DFT results

GGA-PBEsol predicts that monoclinic Al5Ag3(010) (space group Cm) (7.3 Å film) has a density of states within about 0.2 eV of the Fermi energy of 0.393 states/eV per atom.

LDA gives cubic Bi2SnHg(110) (space group Fm-3m) (13.5 Å film) (remark: doubtful) a density of states within about 0.2 eV of the Fermi energy of 0.450 states/eV per atom.

HSE predicts that tetragonal Pd2YMg(110) (space group P4/mmm) (4.8 Å film) has a density of states within about 0.2 eV of the Fermi energy of 0.420 states/eV per atom.

r2SCAN+SOC gives the (110) surface of TiAuZn2 (space group F-43m) (11.0 Å film) a density of states within about 0.2 eV of the Fermi energy of 0.422 states/eV per atom.

LDA predicts that hexagonal close-packed barium(0001) (7.1 Å film) has a density of states within about 0.2 eV of the Fermi energy of 1.916 states/eV per atom.

GGA-PBEsol predicts that the (110) surface of Ta3W2Ru (space group P4/mmm) (9.0 Å film) has a density of states within about 0.2 eV of the Fermi energy of 0.804 states/eV per atom.

GGA-PBEsol gives the (11-20) surface of BaPd2Ge (space group P63/mmc) (10.9 Å film) (remark: doubtful) a density of states within about 0.2 eV of the Fermi energy of 0.677 states/eV per atom.

MS-B86bl predicts that Co2Pt2NiAl (space group C2/m) has a density of states within about 0.2 eV of the Fermi energy of 0.714 states/eV per atom, a spin polarisation near the Fermi level of -46.70 % and a maximum local spin moment of 1.901 μB.

rVV10 gives a two-dimensional crystal of trigonal silicon monotelluride (space group P-3m1) (4 layers) a density of states within about 0.2 eV of the Fermi energy of 0.124 states/eV per atom.

rev-vdW-DF2 gives tetragonal Au5MgSr(100) (space group I-4m2) (3.6 Å film) (remark: doubtful) a density of states within about 0.2 eV of the Fermi energy of 0.384 states/eV per atom.

r²SCAN gives a film with its surfaces parallel to the (100) planes of AlCa2F8 (about 13 Å thick (on the ordered crystal's own axes), with Mg for the outermost Ca) a density of states within about 0.2 eV of the Fermi energy of 1.116 states/eV per atom.

MVS gives MoSi2-type AlAu2 (space group I4/mmm) a density of states within about 0.2 eV of the Fermi energy of 0.237 states/eV per atom and an avg. Fermi velocity vF of 11.87 10⁵ m/s.

HISS gives the (100) surface of PtNi2Ga (space group I-4m2) (3.7 Å film) a density of states within about 0.2 eV of the Fermi energy of 0.464 states/eV per atom.

MGGAC gives cubic Cu2PdPt(110) (space group Fm-3m) (4.2 Å film) a density of states within about 0.2 eV of the Fermi energy of 1.075 states/eV per atom.

GGA-PBEsol gives tetragonal Ga2PdCaGe (space group I4mm) a density of states within about 0.2 eV of the Fermi energy of 0.323 states/eV per atom.

HSE gives cubic SnRh3 (space group Pm-3m) a density of states within about 0.2 eV of the Fermi energy of 0.561 states/eV per atom and an avg. Fermi velocity vF of 5.117 10⁵ m/s.

HSE predicts that orthorhombic TiScGe4(010) (space group Amm2) (7.5 Å film) has a density of states within about 0.2 eV of the Fermi energy of 0.429 states/eV per atom.

r2SCAN+SOC gives monoclinic Ta2Ti2C3(001) (space group C2/m) (15.5 Å film) a density of states within about 0.2 eV of the Fermi energy of 0.448 states/eV per atom.

v2-sregTM gives tetragonal NiCoZr4(100) (space group I422) (9.5 Å film) a density of states within about 0.2 eV of the Fermi energy of 1.036 states/eV per atom.

r²SCAN predicts that tetragonal Cu4NiPt5(110) (space group P4/mmm) (7.7 Å film) has a density of states within about 0.2 eV of the Fermi energy of 0.771 states/eV per atom, a spin polarisation near the Fermi level of -28.74 % and a maximum local spin moment of 1.160 μB.

HISS gives tetragonal AlCu2Co2(001) (space group I4/mmm) (14.2 Å film) (remark: doubtful: the cells may be in different spin or electronic states, so their differences needn't come from the stated change) a density of states within about 0.2 eV of the Fermi energy of 0.243 states/eV per atom, a spin polarisation near the Fermi level of -9.73 % and a maximum local spin moment of 1.704 μB.

MS-PBEl gives CrB-type GaLa (space group Cmcm) a density of states within about 0.2 eV of the Fermi energy of 0.928 states/eV per atom and an avg. Fermi velocity vF of 2.295 10⁵ m/s.

rVV10 predicts that AgAuSn (space group F-43m) has a density of states within about 0.2 eV of the Fermi energy of 0.378 states/eV per atom and an avg. Fermi velocity vF of 10.77 10⁵ m/s.

HSE gives rhombohedral AlAg6(11-20) (space group R-3) (3.8 Å film) (remark: doubtful) a density of states within about 0.2 eV of the Fermi energy of 0.255 states/eV per atom.

rVV10 predicts that a two-dimensional crystal of monoclinic MoNbS3Se (space group Pm) (1 layer) has a density of states within about 0.2 eV of the Fermi energy of 0.641 states/eV per atom.

r²SCAN gives tetragonal Co2ScBSi (space group I4mm) a density of states within about 0.2 eV of the Fermi energy of 0.364 states/eV per atom.

HSE predicts that tetragonal NbTa2TiC4(110) (space group P4/mmm) (6.6 Å film) (remark: doubtful) has a density of states within about 0.2 eV of the Fermi energy of 0.206 states/eV per atom.

HSE gives orthorhombic Ga2PtMgSr (space group Imm2) a density of states within about 0.2 eV of the Fermi energy of 0.453 states/eV per atom.

vdW-DF2 gives tetragonal ZrSc3(110) (space group P4/mmm) (11.3 Å film) a density of states within about 0.2 eV of the Fermi energy of 2.002 states/eV per atom.

GGA-PBEsol gives U2N3 (space group P-3m1) a density of states within about 0.2 eV of the Fermi energy of 1.004 states/eV per atom, a spin polarisation near the Fermi level of 72.70 % and a maximum local spin moment of 1.107 μB.

HSE predicts that tetragonal AlCu2Ta (space group P4mm) has a density of states within about 0.2 eV of the Fermi energy of 0.297 states/eV per atom and an avg. Fermi velocity vF of 7.246 10⁵ m/s.

HSE12s gives the (10-11) surface of Pt6Ga8Si (space group R-3) (11.7 Å film) a density of states within about 0.2 eV of the Fermi energy of 0.240 states/eV per atom.